[DFT (r2SCAN)] monoclinic Zr6Sb2N (space group No. 12), (11-1) surface plane: WF = 3.2 eV
[DFT (r2SCAN)] tetragonal LaNiAsH (space group No. 129), (100) surface plane, no spin: WF = 3.3 eV
[r²SCAN+rVV10] orthorhombic NaCdBi (space group No. 62), (101) surface plane: WF = 3.4 eV
[DFT (r2SCAN)] orthorhombic PaZrCo (space group No. 70), (101) surface plane, no spin: WF = 3.7 eV
[DFT (r2SCAN)] NpRuGa2 (space group P21/m), (20-1) surface: WF = 4.1 eV
[DFT (r2SCAN)] RhB (space group P63/mmc), (10-13) surface: WF = 4.8 eV
[DFT (r2SCAN)] Ti4Rh3 (space group R-3), (11-20) surface: WF = 3.9 eV
[DFT (r2SCAN)] Ir3Si2 (space group P-3m1), (10-12) surface: WF = 5.2 eV
[DFT (PBEsol)] orthorhombic Sc2Ir3Al (space group No. 65), (131) surface plane: WF = 4.4 eV
[DFT (r2SCAN)] LaAl2Ge2 (space group P-3m1), (10-13) surface: WF = 4.0 eV
[r²SCAN+rVV10] orthorhombic Ta3Al (space group No. 63), (010) surface plane: WF = 4.9 eV
[DFT (r2SCAN)] Mn3Co2 (space group R-3m), (0001) surface: WF = 3.9 eV
[DFT (r2SCAN)] tetragonal ScZrSn (space group No. 129), (001) surface plane: WF = 3.5 eV
[r²SCAN+rVV10] L10 PtZn, (101) surface plane: WF = 5.1 eV
[DFT (r2SCAN)] tetragonal Nb3Mo2Ru (space group No. 123), (103) surface plane: WF = 4.5 eV
[DFT (r2SCAN)] orthorhombic BaPd2Zn2 (space group No. 70), (111) surface plane: WF = 2.4 eV
[DFT (r2SCAN)] L10 NiCu (space group P4/mmm), (100) surface: WF = 4.5 eV
[r²SCAN+rVV10] TiNbB4 (space group P6/mmm), (10-12) surface: WF = 4.5 eV
[DFT (r2SCAN)] hexagonal Hf2PdAl3 (space group No. 194), (11-20) surface plane: WF = 4.3 eV
[DFT (r2SCAN)] C54 TiGe2 (space group Fddd), (311) surface: WF = 4.3 eV
[DFT (r2SCAN)] monoclinic Ta2NbC2 (space group No. 15), (131) surface plane: WF = 3.8 eV
[DFT (r2SCAN)] Sc2WRu3 (space group Cmmm), (131) surface: WF = 4.3 eV
[DFT (r2SCAN)] tetragonal Zr2Ru5SiB2 (space group No. 127), (110) surface plane: WF = 4.4 eV
[r²SCAN+rVV10] tetragonal ZrAu (space group No. 123), (110) surface plane: WF = 3.9 eV